DFT results

DD-r2SCAN run on alpha-quartz SiO2 [P3221], substitutional Te impurity at the O site, net magnetization 1 μB (q = +1), 0 μB (q = 0) finished: transition level above valence band (+1/0) = 4.49 eV, transition level below conduction band (+1/0) = 6.09 eV
CCSD(T)//ωB97X-D3(BJ) run on dissociative attachment of an electron to an isolated SiH2(thf) molecule to give SiH(thf) and an atomic hydrogen anion, thf: tetrahydrofuran (remark: not checked against measurements) finished: thermochemical threshold energy at 0 K = 2.58 eV
r2SCAN+rVV10 run on perovskite-structured CaZrO3, (111)-oriented film under 0% biaxial strain, space group P21/c (remark: not checked against measurements) finished: effective coordination number of Zr = 6, largest displacement of Zr from its ideal site = 0.00 Å, largest displacement of O from its ideal site = 0.66 Å
PBEsol ΔSCF on r2SCAN+rVV10 geometries run on Cl-terminated Si(100)-(2×1) (one Cl per dimer atom), F atom (bonded to Hf; F-Hf 1.88 Å; one of 3 alike) of intact adsorbed HfF4, surface coverage 0.85 nm⁻² (remark: not checked against measurements; at best metastable, as a reacted form is lower) finished: core-level F 1s binding-energy shift (relative to F bonded to Hf in gaseous HfF4) = -2.20 eV
r2SCAN+rVV10 run on one Ru atom on free-standing monolayer 1H-WS2 with O in place of one S of the upper face, where it lands from above, in a periodic sheet of 81 atoms finished: highest filled level relative to the vacuum (on the atom's side) = -4.95 eV, lowest empty level relative to the vacuum (on the atom's side) = -4.09 eV
ωB97M-V//ωB97X-D3(BJ) run on NO⁺ + Co(CO) + 2e⁻ fragmentation channel of gas-phase Co(CO)(NO) under electron impact (remark: not checked against measurements; spin-contaminated) finished: thermochemical threshold energy at 0 K = 11.24 eV
PBEsol ΔSCF on r2SCAN+rVV10 geometries run on a-Al2O3 with OH coverage of 7.2 nm⁻², C atom (bonded to 3 H and Al; one of 2 alike) of intact adsorbed AlHMe2, surface coverage 0.90 nm⁻² (remark: its lab check passed, but had no case like this; one small patch, and a learned potential made the glass; the surface is metastable, as it has a lower form; a bond of the surface opens) finished: core-level C 1s binding energy (from the vacuum level of the adsorbate-free surface, calibrated to one measured line) = 288.27 eV
r²SCAN run on 3C-SiC [F-43m], O on C's site, in its lowest form at each charge (remark: not checked against measurements) finished: lowest principal value of the elastic dipole (positive if it expands the crystal) (charge 0) = -3.1 eV, middle principal value of the elastic dipole (positive if it expands the crystal) (charge 0) = -3.1 eV, highest principal value of the elastic dipole (positive if it expands the crystal) (charge 0) = 8.9 eV
r2SCAN+rVV10 run on one Ni atom on defective free-standing monolayer 1H-MoS2 (a single V_S in the upper face) under 2% biaxial tension, TS for passing through the sheet finished: height above the sheet's mid-plane = -0.07 Å, Bader charge of Ni = 0.15 e, Hirshfeld moment of Ni = 0.00 μB, net spin moment = 0 μB, shortest Ni-Mo distance = 2.23 Å, shortest Ni-S distance = 2.27 Å
HSE06 on r2SCAN+rVV10 geometries run on t-Hf0.5Zr0.5O2 (110) slab in vacuum (P42/nmc, 6 cation layers), cations ordered in alternating Hf and Zr planes, 1 H2O added to each face of the 26 Å² surface cell, Miller indices for a 3.6 × 3.6 × 5.2 Å cell (remark: not checked against measurements; it may have no barrier to the lower form; only metastable) finished: energy relative to the bulk monoclinic (P21/c) phase and free H2O at 0 K = 328.7 meV per cation
r²SCAN run on beta-Si3N4 [P63/m], interstitial As finished: distance from the As atom to its nearest neighbour, N (charge +3) = 2.38 Å, distance from the As atom to its nearest neighbour, N (charge +2) = 2.46 Å, distance from the As atom to its nearest neighbour, N (charge 0) = 2.15 Å, distance from the As atom to its nearest neighbour, N (charge -1) = 2.15 Å, distance from the As atom to its nearest neighbour, Si (charge -3) = 2.34 Å
DFT-LDA run on Gd,Ti-codoped polar orthorhombic (Pca2_1) ZrO2 with Gd on 12.5% and Ti on 6.25% of the cation sites and compensating vacancies on 3.12% of the O sites, fully relaxed, single Zr26Gd4Ti2O62 SQS (remark: the polar phase is strongly distorted) finished: mean static permittivity (at fixed strain) = 27.4, static permittivity along the long axis a (at fixed strain) = 22.4, static permittivity along b (at fixed strain) = 27.9, static permittivity along the polar axis c (at fixed strain) = 31.8